SiClF adsorbed on Ni-terminated δ-Ni2Si(100) (axes b < a < c) | rev-vdW-DF2 | minimum adsorbate–surface Si–Ni distance: 2.18 Å | shortest bond between an Si atom of the adsorbate and an Si atom of the surface: 2.92 Å | minimum adsorbate–surface Cl–Ni distance: 2.33 Å | F–Si bond distance in the adsorbate: 1.62 Å | Si–Cl bond distance in the adsorbate: 2.19 Å
SiH4 on bare NiSi(010), Miller indices referred to the Pnma cell with b as the short axis, 0.89 intact molecules per nm² | r2SCAN+rVV10 (remark: the thin slab distorts; the surface is metastable, as it has a lower form; at best metastable, as a reacted form is lower in r2SCAN+rVV10) | shortest Si-Ni bond length between adsorbate and surface: 2.32 Å | shortest H-Ni bond length between adsorbate and surface: 1.58 Å | maximum change in Si–H bond length upon adsorption: 0.199 Å